Calculated properties

| crystal | symmetry | functional | highest spin magnetic moment among all atomic sites [Bohr magnetons] |
|---|---|---|---|
| Rb$_{2}$CoAs$_{2}$ | Cmcm | DFT-PBE | 1.110 |
| Cr$_{7}$Zn$_{6}$Ge$_{2}$ | Fd-3m | DFT-PBE | 3.150 |